{"compound": "α-Al2O3", "space_group": "R-3c", "system": "C on Al's site next to Ga on Al's site, charge 0, spin 1/2, about C1 symmetry, nucleus: Al with 6 O at 1.75 to 2.17 Å, 3.15 Å from the atom with the most spin, mean of 2 alike", "method": "DD-PBE0 on HSE06 geometries", "remark": "this charge is never the stable one", "site spin magnetisation (Voronoi-cell integration) [electrons]": 0.007}
{"compound": "monoclinic ZrO2", "space_group": "P21/c", "system": "Cl on O's site next to Ta on Zr's site, charge 0, spin 1, on the O site with 3 Zr at a mean 2.09 Å, about C1 symmetry, nucleus: Cl with 1 Ta at 2.36 Å, 2 Zr at 2.44 to 2.61 Å and 3 O at 2.65 to 2.71 Å, part of the defect, 2.36 Å from the atom with the most spin", "method": "r2SCAN on HSE06 geometries", "site spin magnetisation (Voronoi-cell integration) [electrons]": 0.056}
{"compound": "MgO", "space_group": "Fm-3m", "system": "Hg on Mg's site, charge +1, spin 1/2, about D4h symmetry, nucleus: Hg with 6 O at 2.17 to 2.29 Å, part of the defect and with the most spin", "method": "PBEsol on HSE06 geometries", "site spin magnetisation (Voronoi-cell integration) [electrons]": 0.224}
{"compound": "4H-SiC", "space_group": "P6₃mc, no. 186", "system": "arsenic–scandium defect pair (As_Si–Sc_Si), 4H polytype, charge +1, spin 1/2, on the hexagonal site of Si and the quasi-cubic site of Si, about Cs symmetry, nucleus: Sc with 5 C at 2.09 to 2.89 Å, part of the defect, 2.16 Å from the atom with the most spin", "method": "PBEsol on HSE06 geometries", "site spin magnetisation (Voronoi-cell integration) [electrons]": 0.086}
{"compound": "HfZrO4", "space_group": "Pc", "system": "Ta on Hf's site next to Y on Zr's site, polar orthorhombic phase, Hf and Zr in alternate (001) planes, charge -1, spin 1/2, about C1 symmetry, nucleus: Hf with 7 O at 2.05 to 2.28 Å, 3.79 Å from the atom with the most spin", "method": "HSE06 hybrid DFT", "site spin magnetisation (Voronoi-cell integration) [electrons]": 0.004, "N_d↑ − N_d↓ in the atom's PAW sphere [electrons]": 0.003}
{"compound": "cubic Y₂O₃", "space_group": "Ia-3, no. 206", "system": "yttrium-site zinc, charge 0, spin 1/2, on the Y site with 6 O at a mean 2.28 Å, about C1 symmetry, nucleus: Y with 6 O at 2.23 to 2.37 Å, 2.37 Å from the atom with the most spin", "method": "HSE06 hybrid DFT", "remark": "a lower, rearranged state exists", "site spin magnetisation (Voronoi-cell integration) [electrons]": -0.006, "s contribution to the site's PAW-sphere spin magnetisation [electrons]": -0.001, "p-projected spin magnetization within the atom's PAW sphere [electrons]": -0.005, "N_d↑ − N_d↓ in the atom's PAW sphere [electrons]": -0.007}
{"compound": "HfO₂ (hafnium oxide)", "space_group": "Pca2₁, no. 29", "system": "carbon–vacancy defect pair (C_O–V_O), charge +3, spin 1/2, on the O site with 3 Hf at a mean 2.10 Å and the O site with 4 Hf at a mean 2.18 Å, about C1 symmetry, nucleus: Hf with 5 O at 2.05 to 2.13 Å and 1 C at 2.20 Å, 2.2 Å from the atom with the most spin", "method": "PBEsol on HSE06 geometries", "remark": "the electron may be partly the host's own", "site spin magnetisation (Voronoi-cell integration) [electrons]": 0.064}
{"compound": "cubic diamond (C)", "system": "aluminum-vacancy complex (Al_C–V_C), charge -2, spin 1/2, about C2h symmetry, nucleus: C with 4 C at 1.52 to 1.55 Å, 1.52 Å from the atom with the most spin, mean of 4 alike", "method": "r2SCAN on HSE06 geometries", "site spin magnetisation (Voronoi-cell integration) [electrons]": -0.002}
{"compound": "diamond-cubic Ge", "system": "arsenic-vacancy complex (As_Ge–V_Ge), at the measured lattice, charge -2, spin 1/2, about Cs symmetry, nucleus: Ge with 4 Ge at 2.45 to 2.46 Å, 4.28 Å from the atom with the most spin, mean of 2 alike", "method": "PBEsol on HSE06 geometries", "remark": "probably depends on the cell's size; sensitive to the k-mesh", "site spin magnetisation (Voronoi-cell integration) [electrons]": 0.018}
{"compound": "zinc-blende Si₀.₅Ge₀.₅", "space_group": "F-43m, no. 216", "system": "silicon-site cadmium, an ordered alloy, charge -1, spin 1/2, about Cs symmetry, nucleus: Si with 4 Ge at 2.40 Å, 5.95 Å from the atom with the most spin, mean of 2 alike", "method": "PBEsol on HSE06 geometries", "remark": "sensitive to the k-mesh", "site spin magnetisation (Voronoi-cell integration) [electrons]": 0.015}
{"compound": "rutile TiO2", "space_group": "P42/mnm", "system": "Mo on Ti's site, charge +1, spin 1/2, about Cs symmetry, nucleus: Ti with 6 O at 1.93 to 2.01 Å, 3.61 Å from the atom with the most spin, mean of 2 alike", "method": "HSE06 hybrid DFT", "remark": "its structure isn't quite that of the measured centre", "site spin magnetisation (Voronoi-cell integration) [electrons]": 0.011, "s contribution to the site's PAW-sphere spin magnetisation [electrons]": 0.001, "p-projected spin magnetization within the atom's PAW sphere [electrons]": 0.001, "N_d↑ − N_d↓ in the atom's PAW sphere [electrons]": 0.011}
{"compound": "low quartz (SiO₂)", "system": "silicon-site cadmium, charge -1, spin 1/2, about C1 symmetry, nucleus: Si with 4 O at 1.60 to 1.66 Å, 1.66 Å from the atom with the most spin", "method": "DD-PBE0 on HSE06 geometries", "site spin magnetisation (Voronoi-cell integration) [electrons]": -0.003}
{"compound": "hexagonal La2O3", "space_group": "P-3m1", "system": "N on O's site next to N on O's site, charge -1, spin 1/2, on the O site with 6 La at a mean 2.73 Å and the O site with 4 La at a mean 2.39 Å, about Cs symmetry, nucleus: La with 6 O at 2.37 to 2.86 Å and 1 N at 2.39 Å, 5.08 Å from the atom with the most spin", "method": "PBEsol on HSE06 geometries", "remark": "this charge is never the stable one", "site spin magnetisation (Voronoi-cell integration) [electrons]": 0.009}
{"compound": "3C-GaP", "system": "gallium-site gold, charge -1, spin 1/2, about Cs symmetry, nucleus: Au with 4 P at 2.40 to 2.42 Å, part of the defect, 2.42 Å from the atom with the most spin", "method": "PBEsol on HSE06 geometries", "site spin magnetisation (Voronoi-cell integration) [electrons]": 0.186}
{"compound": "c-Si", "system": "gallium–tellurium defect pair (Ga_Si–Te_Si), charge 0, spin 1/2, about C3v symmetry, nucleus: Ga with 3 Si at 2.37 Å and 1 Te at 2.72 Å, part of the defect, 4.32 Å from the atom with the most spin", "method": "DD-PBE0 on HSE06 geometries", "remark": "the cell is far too small for this state; sensitive to the k-mesh", "site spin magnetisation (Voronoi-cell integration) [electrons]": 0.016}
{"compound": "bixbyite In2O3", "space_group": "Ia-3", "system": "Cd on In's site, charge +1, spin 1, on the In site with 6 O at a mean 2.19 Å, about C2 symmetry, nucleus: Cd with 6 O at 2.15 to 2.36 Å, part of the defect, 2.34 Å from the atom with the most spin", "method": "HSE06 hybrid DFT", "remark": "a lower, rearranged state exists", "site spin magnetisation (Voronoi-cell integration) [electrons]": 0.069, "s contribution to the site's PAW-sphere spin magnetisation [electrons]": -0.032, "p-projected spin magnetization within the atom's PAW sphere [electrons]": -0.029, "N_d↑ − N_d↓ in the atom's PAW sphere [electrons]": 0.122, "f-electron spin density integrated over the atomic PAW sphere [electrons]": 0.005}
{"compound": "β-Si₃N₄", "system": "interstitial silver, charge 0, spin 1/2, about C3h symmetry, nucleus: Ag with 9 N at 2.53 to 2.86 Å and 3 Si at 2.71 Å, part of the defect and with the most spin", "method": "r2SCAN on HSE06 geometries", "site spin magnetisation (Voronoi-cell integration) [electrons]": 0.414}
{"compound": "HfSiO₄", "space_group": "I4₁/amd, no. 141", "system": "boron–boron defect pair (B_Si–B_Si), charge -1, spin 1/2, about C1 symmetry, nucleus: Si with 4 O at 1.62 to 1.63 Å, 3.21 Å from the atom with the most spin", "method": "HSE06 hybrid DFT", "remark": "this charge is never the stable one", "site spin magnetisation (Voronoi-cell integration) [electrons]": 0.000}
{"compound": "rutile SnO₂", "system": "tin-site mercury, charge +1, spin 1/2, about C2h symmetry, nucleus: Sn with 6 O at 2.04 to 2.13 Å, 3.88 Å from the atom with the most spin, mean of 2 alike", "method": "PBEsol on HSE06 geometries", "site spin magnetisation (Voronoi-cell integration) [electrons]": 0.000}
{"compound": "wurtzite AlN", "space_group": "P63mc", "system": "Sc on Al's site next to a vacancy of N, charge -2, spin 1/2, about C1 symmetry, nucleus: N with 4 Al at 1.86 to 1.97 Å, 3.53 Å from the atom with the most spin", "method": "r2SCAN on HSE06 geometries", "site spin magnetisation (Voronoi-cell integration) [electrons]": 0.061}
{"compound": "monoclinic Ga₂O₃", "system": "gallium-site palladium, charge -1, spin 1, on the Ga site with 6 O at a mean 2.00 Å, about Cs symmetry, nucleus: Ga with 4 O at 1.84 Å, 3.29 Å from the atom with the most spin", "method": "DD-PBE0 on HSE06 geometries", "site spin magnetisation (Voronoi-cell integration) [electrons]": 0.000}
{"compound": "ZB InP", "system": "indium-site platinum, charge +1, spin 1, about Cs symmetry, nucleus: In with 4 P at 2.55 to 2.59 Å, 4.18 Å from the atom with the most spin, mean of 2 alike", "method": "PBEsol on HSE06 geometries", "remark": "the ground state is unsure", "site spin magnetisation (Voronoi-cell integration) [electrons]": 0.023}